Computed values

AgSnTe3 (R3m)
functional: r²SCAN+rVV10
calculated band gap: 0.0 eV